formula; symmetry; system; functional; remark; result
alpha-Ga2O3; R-3c; P on Ga's site, neutral; HSE06 hybrid DFT; -; "interatomic separation r(P-O) for the 3 O atoms closest to P 1.68 Å; spring constant along the P–O axis for each of the 3 nearest O atoms 11.0 eV/Å²; 4th to 6th shortest P–O interatomic distance 2.55 Å; P–O stretching force constant for the 4th to 6th nearest O atoms 1.0 eV/Å²"
ZnInGaO4 (indium gallium zinc oxide); R3m; substitutional P on the In site, ordered host, defect in charge state +2; HSE06 hybrid DFT; its small supercell probably lowers the symmetry; "distance between P and its 6th closest O neighbour 1.80 Å; P–O stretching force constant for the 6th nearest O atom -0.8 eV/Å²"
monoclinic hafnium oxide; -; substitutional P on the Hf site, charge state +1, P relaxed off-center; HSE06 hybrid DFT; -; "P–O distance (5th nearest O among the neighbors of P and of its original site) 2.92 Å; k_stretch(P–O) for the 5th closest O to P among those adjacent to it or to its initial site -1.7 eV/Å²; P–O distance (6th nearest O among the neighbors of P and of its original site) 2.98 Å; k_stretch(P–O) for the 6th closest O to P among those adjacent to it or to its initial site -1.9 eV/Å²; P–O distance (7th nearest O among the neighbors of P and of its original site) 2.99 Å; k_stretch(P–O) for the 7th closest O to P among those adjacent to it or to its initial site -1.4 eV/Å²"
α-alumina; R-3c; P interstitial defect, net charge +3 e; HSE06 hybrid DFT; -; "interatomic separation r(P-O) for the 3 O atoms closest to P 1.59 Å; spring constant along the P–O axis for each of the 3 nearest O atoms 25.8 eV/Å²; minimum phosphorus–aluminum separation r_min 2.22 Å; radial force constant of the shortest P–Al pair 16.3 eV/Å²"